[M06-HF] monoclinic AgGaOS [P2₁/c]: optical absorption threshold at 10 per micron = 8.117 eV, spectral reflectance at 589 nm = 8.341 %, 589 nm refractive index = 1.812, k (589 nm) = 0.000, 193 nm refractive index = 2.011, k (193 nm) = 0.000
[BEEF-vdW] Kr [Fm-3m], at 6 GPa: optical absorption threshold at 10 per micron = 8.786 eV, spectral reflectance at 589 nm = 5.449 %, 589 nm refractive index = 1.609, k (589 nm) = 0.000, 193 nm refractive index = 1.765, k (193 nm) = 0.000; vs observed: Kr (solid, Fm-3m) at ambient pressure: refractive index 1.367 (at 589 nm, 67 K)
[GGA-PBEsol] orthorhombic LaTaN₂O [Fmmm], relaxed from Fmmm: optical absorption threshold at 10 per micron = 1.485 eV, spectral reflectance at 589 nm = 33.45 %, 589 nm refractive index = 3.488, k (589 nm) = 0.907, 193 nm refractive index = 2.417, k (193 nm) = 1.255
[sX-LDA] trigonal CsInBiH [P3m1], biaxially strained by -2% in the (0001) plane: optical absorption threshold at 10 per micron = 1.815 eV, spectral reflectance at 589 nm = 30.50 %, 589 nm refractive index = 3.347, k (589 nm) = 0.608, 193 nm refractive index = 0.759, k (193 nm) = 1.606
[r²SCAN] BaCaZn4As4 [Cmmm]: optical absorption threshold at 10 per micron = 1.929 eV, spectral reflectance at 589 nm = 39.92 %, 589 nm refractive index = 4.359, k (589 nm) = 0.553, 193 nm refractive index = 1.086, k (193 nm) = 2.362
[r²SCAN] hexagonal lithium peroxide, [11̄00] axis strained uniaxially by -0.75%: optical absorption threshold at 10 per micron = 4.876 eV, spectral reflectance at 589 nm = 7.903 %, 589 nm refractive index = 1.782, k (589 nm) = 0.000, 193 nm refractive index = 1.514, k (193 nm) = 0.177
[r²SCAN] orthorhombic Ga₄AlP₂As₃ [Imm2], biaxially strained by +1.2% in the (010) plane: optical absorption threshold at 10 per micron = 2.440 eV, spectral reflectance at 589 nm = 33.83 %, 589 nm refractive index = 3.771, 193 nm refractive index = 1.377, k (193 nm) = 2.804
[HSE] Hf2ZrSnO8 [P-42m]: optical absorption threshold at 10 per micron = 6.005 eV, spectral reflectance at 589 nm = 12.67 %, 589 nm refractive index = 2.106, k (589 nm) = 0.000, 193 nm refractive index = 2.773, k (193 nm) = 0.353
[SCAN] rhombohedral CaZnCdWO₆ [R3]: optical absorption threshold at 10 per micron = 3.534 eV, spectral reflectance at 589 nm = 15.57 %, 589 nm refractive index = 2.303, k (589 nm) = 0.000, 193 nm refractive index = 1.726, k (193 nm) = 0.677
[rev-vdW-DF2] orthorhombic lead(II) oxide, [010] axis strained uniaxially by +2%: optical absorption threshold at 10 per micron = 2.574 eV, spectral reflectance at 589 nm = 27.06 %, 589 nm refractive index = 3.168, k (589 nm) = 0.015, 193 nm refractive index = 1.688, k (193 nm) = 1.670; vs observed: unstrained PbO (massicot, Pbcm): refractive index 2.51 (at 589 nm)
[r²SCAN+rVV10] orthorhombic SrPbPI [Pmm2]: optical absorption threshold at 10 per micron = 1.734 eV, spectral reflectance at 589 nm = 23.11 %, 589 nm refractive index = 2.736, k (589 nm) = 0.526, 193 nm refractive index = 1.351, k (193 nm) = 1.306
[r²SCAN] rhombohedral Bi₂LaGaO₆ [R3]: optical absorption threshold at 10 per micron = 3.544 eV, spectral reflectance at 589 nm = 18.37 %, 589 nm refractive index = 2.500, k (589 nm) = 0.000, 193 nm refractive index = 2.205, k (193 nm) = 1.516